tetragonal CdNi2Ta (space group No. 123) | PET-OMat-S (machine-learned potential) | bulk modulus B0 131 GPa
hexagonal AlFe6Ge2 (space group No. 189) | DFT-PBEsol | bulk modulus B0 171 GPa
Mg3Pt3Zn2 (space group Immm) | DFT-PBEsol | enthalpy of formation -0.66 eV atom⁻¹
rhombohedral BaNi3 (space group No. 166), +3% biaxial strain in the (0001) plane | DFT (r2SCAN) | out-of-plane strain ε⊥ for the (0001) orientation -0.974 %
tetragonal Al3CoCu8Ti4 (space group No. 123), +0.8% biaxial strain in the (001) plane | DFT-PBEsol | out-of-plane strain ε⊥ for the (001) orientation -1.161 %
BiScO3 (space group R3m) | DFT-PBEsol | conduction-band effective mass 0.32 m₀
GdYIn2Al4 (space group P4/mmm) | DFT-PBEsol | mean density of states in a window of roughly ±0.2 eV centred on EF 0.434 states/eV per atom | spin polarization ratio near the Fermi energy -13.47 % | Voigt–Reuss–Hill shear modulus 55.86 GPa | isotropic Young's modulus in the Voigt–Reuss–Hill (VRH) scheme 133.3 GPa | elastic tensor component C11 143.1 GPa | elastic tensor component C12 42.20 GPa
cubic ordered Zr0.5Ti0.5Ir3 (space group No. 225), +1.6% uniaxial strain along [001] | hybrid DFT (HSE06) | calculated band-gap energy 0.00 eV
monoclinic Ga6MgZr (space group No. 8) | DFT (r2SCAN) | mass density 6.426 g cm⁻³ | mean nearest-neighbour distance 2.837 Å | a-axis length 11.88 Å | length of lattice vector b 8.104 Å | c 9.090 Å | cell angle beta (conventional cell) 108.9 deg
monoclinic C14H14Cl2N2O4Pt (space group No. 15) | r2SCAN+D3(BJ) | conduction-band effective mass 3.86 m₀
tetragonal NNiPtRu2 (space group No. 123), at 10 GPa | PBEsol+DMFT | maximum dynamically screened moment of a d shell in the paramagnetic state 0.214 Bohr magnetons | max. instantaneous d moment 1.589 Bohr magnetons | ratio of the quasiparticle effective mass to the band mass 1.358
monoclinic Na2O4SbY (space group No. 10) | hybrid DFT (HSE06) | calculated band-gap energy 2.21 eV
monoclinic AuO2Pt (space group No. 10), -1% uniaxial strain along [001] | DFT (r2SCAN) | longest Au bond length in the first coordination shell 3.384 Å | ⟨ε⊥⟩ 0.521 %
cubic GaLi2Rh (space group No. 216), +2.4% biaxial strain in the (001) plane | hybrid DFT (HSE06) | calculated band-gap energy 0.00 eV
hexagonal Ga2GeO6Zn (space group No. 187) | DFT-PBEsol | mean density of states in a window of roughly ±0.2 eV centred on EF 0.067 states/eV per atom
BAlPSb (space group Fmm2) | PET-OMat-S (machine-learned potential) | longitudinal acoustic velocity (polycrystalline average) 6.080 km/s | S-wave velocity of the polycrystalline material 3.516 km/s | θD from the mean sound velocity 431.4 K